Computed values

Formula & Case & Theory & Remark & C_Q(¹¹⁵In) [MHz] & EFG asymmetry parameter η \\
\hline
amorphous InGaZnO4 & In atom (bonded to 5 O and 1 H; to 5 O without the defect; 2.03 Å from the defect) at an O vacancy holding one H (charge +1; as H on metal; the missing O was bonded to 3 In; nearest metals In at 2.0 Å, In at 2.1 Å, In at 2.3 Å, Zn at 3.1 Å and In at 3.1 Å) & r2SCAN & such values missed their lab check, which had only other elements; a learned potential made the glass & -196 & 0.22 \\